formula & space group & method & remark & formation energy from the elements [eV per atom] \\
\hline
AgCuGa2Se2Te2 & C2 & HSE06 hybrid DFT & - & -0.49 \\
Hf$_{2}$N$_{2}$Se & P6$_{3}$/mmc & r2SCAN+rVV10 & doubtful: it includes the strain energy of another functional's geometry & -2.02 \\
Sc$_{2}$O$_{2}$Se & P$\bar{3}$m1 & GGA-PBEsol & doubtful & -3.02 \\
SnGe$_{4}$Si$_{7}$ & P3m1 & PET-OMat-S (machine-learned potential) & - & 0.07 \\
PdPt5Ag2 & Immm & r2SCAN meta-GGA & - & -0.03 \\
double perovskite LiBa$_{2}$ReO$_{6}$ & Fm$\bar{3}$m & MACE-MPA-0+D3(BJ) (machine-learned potential) & - & -2.56 \\
LaTa$_{2}$Ir$_{2}$ & I4/mmm & MS2 & - & -0.52 \\
InAlPAs & Pmm2 & LAK & - & -0.54 \\
BeMg3STe3 & R3m & PET-OMat-S (machine-learned potential) & - & -0.82 \\
MgZnCd2Te4 & Cm & LAK & doubtful: it includes the strain energy of another functional's geometry & -0.69 \\
TiVAs & P4/nmm & DFT-LDA & - & -0.47 \\
InAl2P2Sb & Cm & r2SCAN meta-GGA & - & -0.45 \\